First-principles data

Q: What does r2SCAN meta-GGA give for Ga4As3Sb (R3m)?
A: The average volume per atom is 24 A^3/atom.

Task: estimate the r2SCAN meta-GGA result for Be1 Cl6 Ge1 K1 Na1 (R3) (under biaxial strain of -1% in the (0001) plane).
Answer: average volume per atom 28 A^3/atom